r2SCAN+SOC predicts that a neutral vacant Zn site in HfRh2Zn in P4/mmm (32-atom supercell, referenced to the pure elements) (remark: doubtful: it includes the strain energy of another functional's geometry) has a defect formation energy of 2.37 eV.
HSE12s predicts that Zr4AlGe7 in C2 has a density of states N(E) averaged over approximately E_F ± 0.4 eV of 0.191 states/eV per atom.
sX-LDA gives the (010) TlGeI3 surface in Pnma (8.6 Å slab) a computed E_g^dir of 2.741 eV.
DFT-HSE06 gives RuPd3Si3Ge in Pm a density of states N(E) averaged over approximately E_F ± 0.4 eV of 0.191 states/eV per atom.
DFT-PBEsol predicts that a Pb dopant on a Ba site (site 2 of 2) in Ba2BiNbO6 in C2/c (1 out of 8) (remark: doubtful: the result may have an error that comes from the set-up or the analysis) has an average of the 8 shortest interatomic distances from the doping site of 2.821 Å.
SevenNet-0 (machine-learned potential) predicts that the (001) ScNiAl2 surface in Cmcm (13.3 Å slab) has a surface energy σ of 1.52 J m⁻².
DFT (LDA) gives the (100) Cs2PbF2Cl2 surface in I4/mmm (9.7 Å slab) an E_vac − E_VBM of 5.57 eV.
DFT-r2SCAN gives the (001) surface of SiSn in I213 (10.7 Å film, hydrogen-capped) a work function φ of 4.28 eV.
DFT-r2SCAN predicts that NbMoSn4 in I4/mcm has an a-axis lattice constant of 6.830 Å and a length of lattice vector c of 11.23 Å.
MACE-MPA-0+D3(BJ) (machine-learned potential) gives a C dopant on an O site (2-fold site) in copper metasilicate (CuSiO3) in Pmma (1 out of 24) (remark: not the ground state) a substitution energy of 6.11 eV.
DFT-PBEsol gives Fe3CoN4 in P-43m a mean atomic volume of 9.1 A^3/atom.
HSEsol predicts that the (100) BeZnSn2As4 surface in I-42m (14.4 Å slab) has an electron affinity (EA) of 4.30 eV.
DFT-r2SCAN gives the (110) HgSb2 surface in I4_1/amd (4.1 Å slab) an average nearest-neighbor distance ⟨d_NN⟩ of 2.830 Å, a film thickness t from the outermost nuclear positions of 2.606 Å and a shortest interatomic distance d_min of 2.830 Å.
DFT-r2SCAN gives a Ge dopant on a Sn site in MgGa2SnN4 in I-42m (1 out of 4) a substitution energy of -0.93 eV.
DFT-r2SCAN gives a Si dopant on a Ga site (next to 6 Ga, 3 Rh, 4 Ru and 1 Sc) in ScRu2RhGa4 in R-3m (1 out of 16) an a-axis lattice constant of 4.251 Å, a length of lattice vector c of 22.34 Å, an average of the 14 shortest interatomic distances from the doping site of 2.778 Å and a volumetric strain based on volume per atom of 0.640 %.
PET-OMat-S (machine-learned potential) gives Sc3NiPtCu3 in P-62c a mean atomic volume of 16.6 A^3/atom.